DFT results

Formula  Space group  Method  Result
BeBrCl  Ima2  r2SCAN+rVV10  electron density of states mass 0.57 m_e; effective density of conduction states at 300 K 1.1e+19 per cm³; distance to the next conduction band 0.16 eV; hole mass 6.2 m_e; hole density of states mass 7.8 m_e; effective density of valence states at 300 K 5.4e+20 per cm³
Fe4YBaO7  C2  r2SCAN+U  electron density of states mass 20 m_e; effective density of conduction states at 300 K 2.3e+21 per cm³; distance to the next conduction band of its spin 0.51 eV; hole mass 8.4 m_e; hole density of states mass 7.3 m_e; effective density of valence states at 300 K 4.9e+20 per cm³
rubidium difluorophosphate  Pnma  DFT-r2SCAN  electron density of states mass 0.54 m_e; effective density of conduction states at 300 K 1e+19 per cm³; distance to the next conduction band 1.80 eV; hole mass 14 m_e; hole density of states mass 16 m_e; effective density of valence states at 300 K 1.7e+21 per cm³
PaPb3Na2Se6  C2/m  r2SCAN+rVV10  electron density of states mass 3.1 m_e; effective density of conduction states at 300 K 1.4e+20 per cm³; distance to the next conduction band of its spin 0.02 eV; distance to the conduction bottom of the other spin 0.20 eV; hole density of states mass 16 m_e; effective density of valence states at 300 K 1.6e+21 per cm³
HfCoLa2O6  P21/c  r2SCAN+U  electron density of states mass 14 m_e; effective density of conduction states at 300 K 1.3e+21 per cm³; distance to the next conduction band of its spin 0.00 eV; hole mass 8.3 m_e; hole density of states mass 11 m_e; effective density of valence states at 300 K 8.6e+20 per cm³
HgC4N2H4Br2  Imma  r2SCAN+rVV10  electron density of states mass 5.2 m_e; effective density of conduction states at 300 K 2.9e+20 per cm³; distance to the next conduction band 0.31 eV; hole mass 0.97 m_e; hole density of states mass 2.4 m_e; effective density of valence states at 300 K 9.6e+19 per cm³
C12H12Cu2O4S4  P21/c  r2SCAN+rVV10  electron density of states mass 5.8 m_e; effective density of conduction states at 300 K 3.5e+20 per cm³; distance to the next conduction band 0.00 eV; hole mass 25 m_e; hole density of states mass 15 m_e; effective density of valence states at 300 K 1.4e+21 per cm³
Hf2ON2  P1  DFT-r2SCAN  electron density of states mass 0.72 m_e; effective density of conduction states at 300 K 1.5e+19 per cm³; distance to the next conduction band 0.47 eV; hole mass 1.4 m_e; hole density of states mass 1.9 m_e; effective density of valence states at 300 K 6.5e+19 per cm³